First-principles data

r2SCAN+rVV10 with HSE06 band edges gives a film of ZrSi<sub>2</sub>(001) on InS(010), lattice match 3 (remark: this method failed a lab check: a barrier's change between two metals on one substrate) an E<sub>c</sub> − E<sub>F</sub> at the interface of 0.804 eV and an E<sub>F</sub> − E<sub>v</sub> at the interface of 1.08 eV.
r2SCAN+rVV10 with HSE06 band edges gives P-6m2 NbN(10-10) on P-6m2 InSe(0001) (remark: this method failed a lab check: a barrier's change between two metals on one substrate) an E<sub>c</sub> − E<sub>F</sub> at the interface of 0.989 eV and an E<sub>F</sub> − E<sub>v</sub> at the interface of 0.112 eV.
r2SCAN+rVV10 with HSE06 band edges predicts that a film of Al(100) on 4H SiC(10-10) (remark: this method failed a lab check: a barrier's change between two metals on one substrate) has an E<sub>c</sub> − E<sub>F</sub> at the interface of 1.62 eV and an E<sub>F</sub> − E<sub>v</sub> at the interface of 1.52 eV.
r2SCAN+rVV10 with HSE06 band edges gives a film of NbP(001) on InGaN<sub>2</sub>(010) [wurtzite (10-10)] (remark: this method failed a lab check: a barrier's change between two metals on one substrate) an E<sub>c</sub> − E<sub>F</sub> at the interface of -0.103 eV and an E<sub>F</sub> − E<sub>v</sub> at the interface of 1.70 eV.
r2SCAN+rVV10 with HSE06 band edges gives a film of Ag(111) on LuTaO<sub>4</sub>(010) (remark: this method failed a lab check: a barrier's change between two metals on one substrate) an E<sub>c</sub> − E<sub>F</sub> at the interface of 1.02 eV and an E<sub>F</sub> − E<sub>v</sub> at the interface of 4.69 eV.
r2SCAN+rVV10 with HSE06 band edges gives a film of NiGe(101) on TiO<sub>2</sub>(110) (P4<sub>2</sub>/mnm) (remark: this method failed a lab check: a barrier's change between two metals on one substrate) an E<sub>c</sub> − E<sub>F</sub> at the interface of 0.448 eV and an E<sub>F</sub> − E<sub>v</sub> at the interface of 2.93 eV.
r2SCAN with HSE06 band edges predicts that the interface between Ni and AlP(001) (remark: this method failed a lab check: a barrier's change between two contacts on one III–V crystal; this method failed a lab check: a barrier's change between two nitrides or other such compounds on Si or Ge) has an E<sub>c</sub> − E<sub>F</sub> at the interface of 0.634 eV and an E<sub>F</sub> − E<sub>v</sub> at the interface of 1.62 eV.
r2SCAN+rVV10 with HSE06 band edges gives the CaF<sub>2</sub>(111) (fluorite structure)/Li(110) interface an E<sub>c</sub> − E<sub>F</sub> at the interface of 1.78 eV.